First-principles data

A tungsten-for-aluminum substitution in rhombohedral lanthanum aluminum oxide was studied in HSE06 hybrid DFT, where its r_min(W–O), charge state q = 0 equals 2.04 Å, its W off-site displacement, q = 0 equals 0.00 Å, its r_min(W–O), charge state q = -1 equals 2.08 Å and its W off-site displacement, q = -1 equals 0.00 Å.